{"compound": "a-InGaZnO4 (low density, 5.24 g/cc)", "system": "O atom (of those within 4 Å) whose 1s level changes most at an O vacancy (charge +2)", "method": "r2SCAN with a full core hole", "remark": "such values missed their lab check; a learned potential made the glass; most sites include a lasting rearrangement of the glass", "O K-edge XAS leading-edge position at a cross section of 0.25 Mb, averaged across 16 absorbing sites, with 1 eV broadening and energies calibrated to the measured ZnO peak [eV]": 531.70, "minimum O K-edge absorption onset over 16 sites (cross-section threshold 0.25 Mb, 1 eV broadening, calibrated to the measured ZnO peak) [eV]": 530.68, "max E_onset of the O K edge (16 sites, σ_abs = 0.25 Mb, broadening 1 eV, aligned to exp. ZnO peak) [eV]": 532.52, "standard deviation (1σ) of the O K-edge absorption onset over 16 sites [eV]": 0.57, "normalized first moment of the O K-edge absorption spectrum over 528–548 eV (1 eV broadening, calibrated to the measured ZnO peak, 16-site average) [eV]": 538.45, "minimum over 16 sites of the intensity-weighted mean energy of the O K-edge absorption in the 528–548 eV range, with 1 eV broadening and calibration to the measured ZnO peak [eV]": 538.12}